Calculated properties

Calculations on wurtzite gallium arsenide (-3% biaxial strain in the (11-20) plane) with r2SCAN+D3(BJ)-ATM yield a calculated energy gap of 0.79 eV. In the lab, unstrained GaAs (phase not stated) shows a band gap of 1.43 eV (E0 gap).
Calculations on InGa₂As₃ (space group Imm2) with DFT-HSE06 yield a calculated energy gap of 0.94 eV.
Calculations on ordered Mg₀.₇₅Zn₀.₂₅O (space group P6̄m2) (+3% uniaxial strain along [11-20], other dimensions held) with MVS yield a calculated energy gap of 3.17 eV.
Calculations on In₄GaAs₄Sb (space group I4̄m2) (+1.5% biaxial strain in the (001) plane, other dimensions held) with DFT-PBEsol yield a calculated energy gap of 0.00 eV.